Computed values

[r²SCAN] CdInPS (space group R3m): cell length a = 4.164 angstrom, c-axis length = 20.47 angstrom
[r²SCAN] LaSn2Sb (space group P4/mmm, #123), arsenic substitutional on antimony, 1 out of 8: cell length a = 4.651 angstrom, c-axis length = 5.141 angstrom, avg. dopant–NN distance (12 neighbors) = 3.362 angstrom, atomic volume change ΔΩ/Ω0 = -0.739 %